Simulation summary

Cu substituting for W at the coincidence interface of tetragonal WSi2(110) with N-terminated TiN(111), one solute atom per 0.71 nm², matched at 4:9 surface cells, rotated by 0.2°, TiN strained by 1.2% and 0.4% | PBEsol (remark: the same calculation in r2SCAN missed its lab check; an idealized interface, with no sites tried inside the TiN; the fracture surfaces are metastable) | Rice-Wang change in the work of separation per solute atom (negative if embrittling) (solute on the WSi2 fracture surface) -1.88 eV
pristine β-Si3N4(10-10), N atom (bonded to 2 C and Hf, and to Si of the surface; one of 2 alike) of intact adsorbed Hf(NMe2)4, surface coverage 0.76 nm⁻² | PBEsol ΔSCF on r2SCAN+rVV10 geometries (remark: its lab check passed, but had no case like this; at best metastable, as a reacted form is lower; a bond of the surface opens) | core-level N 1s binding energy (from the vacuum level of the adsorbate-free surface, calibrated to one measured line) 406.11 eV | core-level N 1s binding-energy shift (relative to the substrate's own line) 2.45 eV
gas-phase reaction Mo(CO)5 + SiH3NHSiH3 → MoH(N(SiH3)2)(CO)5, second reactant: a molecular model of an imide bridge; surface modeled: silicon nitride | ωB97M-V//ωB97X-D3(BJ) (remark: not checked against measurements; the path may end in a higher isomer of the product) | reaction enthalpy at 298 K 10.1 kJ/mol | Gibbs energy of reaction at 100 °C and 1 bar 76.3 kJ/mol | Gibbs energy of reaction at 200 °C and 1 bar 93.8 kJ/mol | Gibbs energy of reaction at 300 °C and 1 bar 111.0 kJ/mol | Gibbs energy of reaction at 400 °C and 1 bar 128.0 kJ/mol
wurtzite ZnO (space group P63mc), Ag on Zn's site next to Mg on Zn's site, charge -1, atom: O with 1 Mg at 1.91 Å, 2 Zn at 1.91 Å and 1 Ag at 2.28 Å, 1.9 Å from the defect | HSE06 ΔSCF on r2SCAN geometries (remark: such values missed their lab check) | core-level O 1s binding-energy shift (relative to the perfect crystal) -1.20 eV
wurtzite gallium nitride, pair made of a native nitrogen interstitial and a germanium-for-gallium substitution, charge +1, spin 1/2, about C1 symmetry, nucleus: Ga with 4 N at 1.93 to 1.95 Å, 4.54 Å from the atom with the most spin | HSE06 (remark: the isotropic part lacks core polarization) | principal ⁶⁹Ga hyperfine value (smallest in size) 12.1 MHz | principal ⁶⁹Ga hyperfine value (middle in size) 12.3 MHz | principal ⁶⁹Ga hyperfine value (largest in size) 19.0 MHz
all-amorphous HfO2-on-InGa3Zn2O8 stack, O atom (bonded to 3 Hf at 2.00 to 2.14 Å; 2.7 Å from the defect's centre; 5.0 Å into the amorphous HfO2 from the interface) at interstitial H (charge +1; 5.7 Å into the amorphous HfO2 from the interface) in a stack | PBEsol ΔSCF on HSE06 geometries (remark: atoms' shifts narrowly missed their lab check; one small model of the interface; includes a wider rearrangement of the stack) | core-level O 1s binding-energy shift (relative to the mean line inside the amorphous HfO2 without the defect) 0.18 eV | initial-state part of the O 1s shift (relative to the mean line inside the amorphous HfO2 without the defect) 0.11 eV | final-state (screening) part of the O 1s shift (relative to the mean line inside the amorphous HfO2 without the defect) 0.07 eV
GaAs(110) (clean surface), etch step (*AsH)(*F)GaF2 → the surface without it + GaF3(g) (GaF3 leaving; once the site has reacted with 3 HF), 1.35 nm² slab model | HSE06-D3(BJ)//r2SCAN+rVV10 (remark: not checked against measurements; it's only for a move to another site) | reaction energy (to the adsorbed products, before desorption) 0.04 eV
amorphous Ga-Zn oxide (Ga:Zn = 1:2), O atom (bonded to 2 Ga and 1 Zn; 3.45 Å from the defect) at an O vacancy (charge +2; the missing O was bonded to 1 Ga and 2 Zn; nearest metals Ga at 1.9 Å, Zn at 2.6 Å, Zn at 3.0 Å, Ga at 3.0 Å and Zn at 3.6 Å) | r2SCAN (remark: not checked against measurements; a learned potential made the glass; without the cell's charged background, about 0.2 eV higher per unit of positive charge; with the core hole its sign may differ) | initial-state O 1s binding-energy shift (relative to its element's mean in the defect-free film) -0.15 eV | initial-state O 1s binding-energy shift (relative to the same atom without the defect) -0.10 eV
beta-gallium oxide, pair made of a nitrogen-for-oxygen substitution and a lithium-for-gallium substitution, charge +1, spin 1, on the Ga site with 4 O at a mean 1.84 Å and the O site with 3 Ga at a mean 1.91 Å, about C1 symmetry, nucleus: Ga with 4 O at 1.83 to 1.85 Å, 3.99 Å from the atom with the most spin | PBEsol on HSE06 geometries (remark: the isotropic part lacks core polarization) | isotropic ⁶⁹Ga hyperfine coupling a 8.90 MHz | axial ⁶⁹Ga hyperfine coupling b (A∥ = a + 2b) 0.91 MHz
rhodium (space group No. 225), step along [1-10] on the (110) surface, vicinal model: unreconstructed (3 3 -1), single-height steps, terrace width = 5.7 Å | r2SCAN+rVV10 on rescaled PBEsol geometries (remark: this method missed its lab check; not converged with the slab's thickness or the k-mesh; run without spin, though a magnetic state lies lower) | step formation energy per period 19 meV | step formation energy per length 7.0 meV/Å
hafnium (space group No. 194), interstitial chlorine diffusion, along the fastest diffusion direction, in the (001) plane | r2SCAN+rVV10 + harmonic transition-state theory on rescaled r2SCAN geometries and vibrations (remark: not checked against measurements) | log10 of the diffusivity in m²/s (100 °C) -34.1 | log10 of the diffusivity in m²/s (400 °C) -21.6 | log10 of the diffusivity in m²/s (800 °C) -15.7 | activation energy of diffusion (Arrhenius slope at 400 °C) 2.10 eV | log10 of the diffusion prefactor D0 in m²/s (400 °C) -5.8
Sn_Ga near the a-HfO2/a-InGaZnO4 interface, layer: amorphous InGaZnO4, distance from interface 1: 2.9 Å, bonded atoms: 4 O | r2SCAN (remark: one site in one model; shallow levels aren't counted) | stable charge across the gap of amorphous InGaZnO4 1 e
amorphous In-Zn oxide (In:Zn = 1:3), O atom (bonded to 4 Zn; 3.57 Å from the defect) at an O vacancy (charge +2; the missing O was bonded to 1 In and 2 Zn; nearest metals Zn at 2.2 Å, In at 2.2 Å, Zn at 2.2 Å, Zn at 2.5 Å and Zn at 2.8 Å) | r2SCAN (remark: such values missed their lab check; a learned potential made the glass) | quadrupole coupling C_Q of ¹⁷O 2.36 MHz | field-gradient asymmetry η 0.36
subsurface interstitial C under the Al/Ru-terminated RuAl(110) surface, 1.3 C atoms/nm², most stable site 2.15 to 4.3 Å deep | r2SCAN+rVV10 on rescaled rev-vdW-DF2 geometries (remark: the same calculation in rev-vdW-DF2 missed its lab check on pure metals; the slab may have a lower magnetic state) | absorption energy (C taken from gaseous CH4 minus 2 H2, negative if exothermic) 2.35 eV | energy relative to C on the surface 1.03 eV
amorphous In-Ga-Zn-O (In:Ga:Zn = 3:2:1), O atom (bonded to 3 In and 1 Ga at 2.07 to 2.35 Å), quenched, defect-free, sample ID 8 | HSE06 on r2SCAN geometries (remark: such values missed their lab check; a learned potential made the glass) | quadrupole coupling C_Q of ¹⁷O -1.97 MHz
cuprous oxide (space group No. 224), vanadium-for-copper substitution, at the chemical-potential limit giving the lowest formation energy, Δμ(V) = -4.94 eV, Δμ(Cu) = 0 eV (elemental references) | r2SCAN with HSE06 band edges (remark: not checked against measurements) | formation energy with Fermi level at valence band top (charge +2) 3.08 eV | formation energy with Fermi level at valence band top (charge +1) 3.52 eV | formation energy with Fermi level at valence band top (charge 0) 4.84 eV | formation energy with Fermi level at valence band top (charge -1) 6.26 eV | formation energy with Fermi level at valence band top (charge -2) 8.60 eV | formation energy with Fermi level in mid gap 4.53 eV
reactant adduct in the vapor-phase ligand-exchange step WHCl4 + BH3 → WH2Cl3 + BH2Cl, 2S+1 = 2 | r2SCAN-D4//ωB97X-D3(BJ) (ωB97X-V for some structures) (remark: not checked against measurements; strong spin-orbit coupling is left out) | enthalpy at 298 K relative to the separated reactants -124.2 kJ/mol
reaction Ru(cymene)(tmm)* → Ru(cyclo[C(CH(CH3)2)CHCHC(CH2)CHCH])(tmm)* + H* on Ru(0001) precovered with 5.0 O per nm², 1.59 nm² cell, cymene: p-cymene, tmm: trimethylenemethane | RPBE//rev-vdW-DF2 (remark: any barrier to entering the layer is left out) | energy of the transition state relative to the gas-phase reactant 1.96 eV
vacant As site near the interface of Al2O3 with As-terminated In0.5Ga0.5As(001), distance into In0.5Ga0.5As from interface 1 of 9.7 Å, interface 1 being the upper (001) face of In0.5Ga0.5As with As termination, against Al2O3, neighbours 2 Ga + 2 In | TASK (remark: one site in one model; the defect moves or rebonds away from this site; not converged with the cell's size; the same calculation in HSE06 missed its lab check) | effective correlation energy U (charge -2) -0.23 eV
non-crystalline HfO2 carrying 6.7 OH per nm² of surface, F atom (bonded to C) of intact adsorbed CH2F2, surface coverage 0.84 nm⁻² | r2SCAN on r2SCAN+rVV10 geometries (remark: one small patch, and a learned potential made the glass) | Bader charge of F (ground state) -0.68 e | Bader charge of F (with the core hole, counting its charge) 0.05 e | adsorbate's gain of Bader electrons with the core hole (which overstates the charge transfer) 0.09
amorphous In-Ga-Zn oxide (In:Ga:Zn = 2:1:2), O atom (bonded to 2 In and 2 Zn; 3.07 Å from the defect) at an O vacancy holding one H (charge -1; as H on metal; the missing O was bonded to 1 Ga and 3 Zn; nearest metals Zn at 1.7 Å, Ga at 2.1 Å, Zn at 2.5 Å, Zn at 2.8 Å and In at 2.8 Å) | r2SCAN (remark: not checked against measurements; a learned potential made the glass; it may ionize in a larger cell; metals trap two of the electrons, and in HSE06 such forms are almost never as stable as charge +1; without the cell's charged background, about 0.2 eV higher per unit of positive charge; with the core hole its sign may differ) | initial-state O 1s binding-energy shift (relative to its element's mean in the defect-free film) -0.54 eV | initial-state O 1s binding-energy shift (relative to the same atom without the defect) 0.09 eV
WSe2 (2H polytype, P63/mmc) containing 6.7×10²⁰ Ti atoms per cm³ on 4.17% of its W lattice sites, neutral dopants periodically arranged in the layered bulk, cell fixed to the undoped r2SCAN+rVV10 one, spin-orbit interaction omitted | r2SCAN on r2SCAN+rVV10 geometries (remark: not checked against measurements) | shift on doping of the lowest level into which the valence band edge splits (minority spin) -0.500 eV | spectral weight of the lowest level into which the valence band edge splits (minority spin) 16 % | shift on doping of the second-lowest level into which the valence band edge splits (minority spin) 0.181 eV | spectral weight of the second-lowest level into which the valence band edge splits (minority spin) 83 %
germanium (space group No. 227), Pt on Ge's site at the 30° Shockley partial, Burgers vector 1/6⟨112⟩, line along ⟨110⟩, glide plane (111), core structure: glide set, with its core atoms paired along the line, one defect per 16.1 Å of line | r2SCAN (remark: this method missed its lab check in Si) | binding energy to the dislocation (positive if they attract, Fermi level at mid-gap, charge -1 at the core and 0 in the bulk) 0.92 eV | binding energy to the dislocation (positive if they attract, charge 0) 0.92 eV | binding energy to the dislocation (positive if they attract, charge -1) 1.09 eV
Ga_Si near the SiO2/Al0.25Ga0.75N polar-face interfaces, 5.8 Å inside the a-SiO2 layer, measured from interface 2 with the N-face (000-1) of Al0.25Ga0.75N, site bonded to 4 O atoms | r2SCAN (remark: one site in one model; includes a wider rearrangement of the stack; involves a charge at which the stack's own anions bond to each other; the same calculation in HSE06 missed its lab check) | transition level above valence band of Al0.25Ga0.75N (+1/-1) 0.12 eV